formula & space group & system & method & remark & result \\
\hline
Ce-substituted Pca2₁ HfO$_{2}$, 6.25% of cation sites & - & (001)-oriented film, ε = +2% (biaxial), one Hf$_{30}$Ce$_{2}$O$_{64}$ special quasirandom structure, monodomain, x1 along the long cell axis, x3 along P referenced to fluorite & r²SCAN & not checked against measurements & piezoelectric strain coefficient d$_{33}$,f of a clamped thin film, normal to the film plane -6.01 pm/V \\
Mo(C$_{6}$H$_{6}$)$_{2}$ on the (110) surface of molybdenum precovered with 9.1 oxygen atoms per nm² & - & slab cell with a surface area of 1.75 nm² & rev-vdW-DF2 & - & shortest adsorbate-to-substrate C–Mo bond distance 2.32 angstrom; max. Mo-C bond length (adsorbate) 2.34 angstrom; max. C-C bond length (adsorbate) 1.49 angstrom \\
pair of neutral Se and Bi atoms in vacuum & - & lowest state found, referenced to the free atoms & scalar-relativistic Hartree-Fock & not checked against measurements; lacks spin-orbit coupling, which matters here & potential energy of interaction with the atoms 1.1 Å apart 163.8 eV; potential energy of interaction with the atoms 1.2 Å apart 107.9 eV; potential energy of interaction with the atoms 1.3 Å apart 72.07 eV; potential energy of interaction with the atoms 1.4 Å apart 48.37 eV; potential energy of interaction with the atoms 1.5 Å apart 32.28 eV; potential energy of interaction with the atoms 1.6 Å apart 21.22 eV \\
HfZrO$_{4}$ & #7 & $\mathrm{F_{O}}$–$\mathrm{F_{O}}$ complex, polar orthorhombic phase, Hf and Zr in alternate (001) planes, charge -2, on the O site with 2 Zr at 2.04 to 2.16 Å and 1 Hf at 2.13 Å and the O site with 2 Zr at 2.03 to 2.16 Å and 1 Hf at 2.13 Å, atom: F with 1 Hf at 2.10 Å, 2 Zr at 2.12 to 2.31 Å, 4 O at 2.45 to 2.72 Å and 1 F at 2.53 Å, part of the defect & HSE06 ΔSCF on r2SCAN geometries & such values missed their lab check, which had only other elements & ΔE$_{B}$(F 1s) relative to F_O (q = +1) -0.69 eV \\
EtCpH* → EtCp* + H* on the Ru(0001) surface & - & EtCpH: 1-ethylcyclopentadiene & harmonic transition-state theory on RPBE//rev-vdW-DF2 & - & log10 k$_{f}$(200 °C) in s⁻¹ 12.9; log10 k$_{f}$(300 °C) in s⁻¹ 13.1; log10 k$_{f}$(400 °C) in s⁻¹ 13.1; log10 of the reverse rate constant in s⁻¹ at 300 °C, per site at unit coverages 6.5; log10 of the reactive uptake coefficient per gas-surface collision at T = 300 °C -1.0 \\
dissociation of adsorbed BBB into adsorbed B2 and B on the Ni/Si-terminated NiSi(111) surface & - & - & rev-vdW-DF2 & this method missed its lab check; the surface itself rearranges; the saddle has no imaginary mode on a rigid slab; the barrier may be too low, as DFT didn't follow the whole path & activation barrier relative to the adsorbed reactant 0.80 eV \\
unimolecular gas-phase decomposition of B(NH$_{2}$) to B + NH$_{2}$ & - & - & B2GP-PLYP-D3(BJ)//ωB97X-D3(BJ) & not checked against measurements & bond dissociation energy D_0 5.51 eV \\
amorphous In-Ga-Zn oxide (In:Ga:Zn = 3:1:1) & - & O atom (bonded to 4 In; 3.93 Å from the defect) at interstitial H (charge -1; as H on metal; nearest metals In at 1.8 Å, In at 2.2 Å, Ga at 2.9 Å, In at 3.0 Å and Zn at 3.7 Å) & r²SCAN & such values missed their lab check; a learned potential made the glass; usually not the lowest form at this charge; includes a lasting rearrangement of the glass & NQCC C_Q for ¹⁷O 1.49 MHz; electric field gradient asymmetry parameter 0.83 \\
amorphous SiO2 with 4.1 OH per nm² & - & band of the O-C stretch of CH3 bonded to O (mixed with the bend of OH bonded to Si; skeletal bend at Si bonded to C and three O; 2 modes per cell) at the reacting site after the step O-H* + Si(nPr)(OMe)3 → O-Si(nPr)(OMe)2* + MeOH, 1.5 nm² cell & r2SCAN+rVV10 & one small patch, and a learned potential made the glass; the product may have lower forms & average length of the stretching bonds 1.437 angstrom; longitudinal interatomic force constant (Cartesian IFC) of the bond 19.6 eV/Å²; participation of the named motion in the band 27 % \\
gaseous TaO2F & - & name: fluorodioxotantalum & ωB97X-D3(BJ) & - & Hirshfeld charge on Ta 1.08 e; net charge on each O atom from Hirshfeld population analysis -0.42 e; Hirshfeld charge on F -0.25 e \\
Si & - & $\mathrm{Ni_{Si}}$, charge -1, spin 1/2, about Cs symmetry, nucleus: Si with 4 Si at 2.35 to 2.40 Å, 3.64 Å from the atom with the most spin, mean of 4 alike & HSE06 & not the lowest state that a search found; the ground state is unsure; the isotropic part lacks core polarization & isotropic ²⁹Si hyperfine parameter A$_{iso}$ -19.3 MHz; anisotropic part b of the silicon-29 hyperfine interaction (where A∥ = a + 2b) -2.18 MHz \\
clean Cu(111) surface & - & reaction RuCpEt(CO)2 → Ru(C5H5)(CO)2* + Et* (RuCpEt(CO)2 = dicarbonyl(cyclopentadienyl)(ethyl)ruthenium), in-plane cell area 0.88 nm² & optB88-vdW//r2SCAN+rVV10 & r2SCAN+rVV10 missed its lab check on barriers; a lower path may exist; the saddle may be that of another motion & E$_{TS}$ − E$_{IS}$, with the adsorbed state as initial state (IS) 0.99 eV; E$_{TS}$ relative to the separated reactants 0.18 eV \\